OsFeSr4O8 (Cmmm) by r²SCAN+U -> mean Bader charge (Sr) 1.60 e, mean Bader charge (Fe) 1.91 e, mean Bader charge (Os) 2.29 e, mean Bader charge (O) -1.32 e
ScAgFr2Br6 (Fm-3m) by r²SCAN+rVV10 -> mean Bader charge (Fr) 0.87 e, mean Bader charge (Ag) 0.57 e, mean Bader charge (Sc) 1.91 e, mean Bader charge (Br) -0.70 e